With r2SCAN on HSE06 geometries, we obtain for an oxygen vacancy defect next to chlorine replacing oxygen (VO–ClO) in m-ZrO2 (charge +2, spin 1/2, on the O site with 3 Zr at a mean 2.09 Å and the O site with 3 Zr at a mean 2.09 Å, about C1 symmetry, nucleus: Zr with 6 O at 2.03 to 2.28 Å, 3.48 Å from the atom with the most spin) (remark: not checked against measurements) a quadrupolar coupling constant of ⁹¹Zr of -57.2 MHz.
Calculations on Al on Hf's site next to N on O's site in HfZrO4 in Pc (polar orthorhombic phase, Hf and Zr in alternate (001) planes, charge -1, spin 1/2, on the O site with 2 Hf and 1 Zr at a mean 2.11 Å, about C1 symmetry, nucleus: Zr with 6 O at 2.01 to 2.34 Å and 1 N at 2.25 Å, 2.25 Å from the atom with the most spin) with hybrid DFT (HSE06) (remark: this charge is never the stable one) yield a quadrupolar coupling constant of ⁹¹Zr of 26.3 MHz, a quadrupolar asymmetry parameter ηQ of 0.61, a spin-up minus spin-down electron count in the atom's Voronoi cell of -0.004 electrons, a net s-electron spin within the atom's projector augmented-wave sphere of -0.003 electrons, an atomic d spin population ρd (PAW sphere) of -0.006 electrons and a f-electron spin density integrated over the atomic PAW sphere of 0.001 electrons.